r2SCAN molecular dynamics run on reconstructed F-terminated a-Al₂O₃ surface, one impact of a neutral 25 eV Ar atom, along the surface normal, aimed 0.1 Å off the outermost atom (F), line of flight 0.07 Å from F located 1.3 Å above the top and 0.98 Å from Al at the top, substrate at 0 K (remark: one trajectory, not a mean; a learned potential made the glass) finished: greatest recoil energy of any of the slab's F atoms = 15.52 eV